formula  symmetry  theory  remark  result
HgZn2Se3  Cc  r²SCAN  -  directionally averaged hole effective mass (harmonic mean) 0.202 m_0
half-Heusler GePdZr  F-43m  PBEsol  -  directionally averaged hole effective mass (harmonic mean) 0.522 m_0; arithmetic mean of the Voigt and Reuss shear moduli 59.06 GPa; Young's modulus E in the Hill approximation 156.0 GPa; elastic stiffness constant C11 199.9 GPa; elastic stiffness constant C12 117.1 GPa
BeCdGeO3S  P1  PBEsol  doubtful  directionally averaged hole effective mass (harmonic mean) 2.105 m_0
CsNaP2Zn2  P-3m1  vdW-DF3-opt2  -  directionally averaged hole effective mass (harmonic mean) 0.186 m_0
GeMg4N8Sn3  P1  r²SCAN  -  directionally averaged hole effective mass (harmonic mean) 0.532 m_0; highest Γ-point phonon frequency of the simulation cell 711.2 cm^-1; MgGeN2–MgSnN2 mixing energy (Pna21 endmembers as reference) 9.768 meV per atom
ordered Hf0.5Ti0.5Se2  Pmn21  GAM  doubtful: the gap is so narrow that the bands may be inverted  directionally averaged hole effective mass (harmonic mean) 0.951 m_0
Pb3S3TeZn  Pm  LDA  doubtful  directionally averaged hole effective mass (harmonic mean) 0.630 m_0
Ag2Se4W  I-42m  LDA  -  directionally averaged hole effective mass (harmonic mean) 0.637 m_0
Cd5S4Se2Zn  P3m1  PBEsol  -  directionally averaged hole effective mass (harmonic mean) 0.291 m_0; arithmetic mean of the Voigt and Reuss shear moduli 17.24 GPa; Young's modulus E in the Hill approximation 47.13 GPa; elastic stiffness constant C11 80.49 GPa; elastic stiffness constant C12 47.73 GPa
HLaO3Se  P21/m  r2SCAN+D4  doubtful  directionally averaged hole effective mass (harmonic mean) 0.777 m_0
ordered CdS0.2Se0.8  I-4m2  r2SCAN+D3(BJ)-ATM  -  directionally averaged hole effective mass (harmonic mean) 0.257 m_0
BiGe2SbTe5  Cm  r²SCAN  doubtful: the gap is so narrow that the bands may be inverted  directionally averaged hole effective mass (harmonic mean) 0.266 m_0
rubidium hexachlorostannate(IV) (Rb2SnCl6)  P-3m1  r2SCAN-L  doubtful  directionally averaged hole effective mass (harmonic mean) 1.702 m_0
Al3NPAs  Imm2  r²SCAN  doubtful  directionally averaged hole effective mass (harmonic mean) 0.371 m_0
KLiCdS2  I-4m2  r2SCAN+rVV10  -  directionally averaged hole effective mass (harmonic mean) 0.904 m_0
AsS2Sb3Se4  Cm  HSE06+D3(BJ)  -  directionally averaged hole effective mass (harmonic mean) 0.331 m_0